formula	space group	method	modulus of rigidity [GPa]	E [GPa]
CaMn₄O₅	P-1	r2SCAN+U	70	182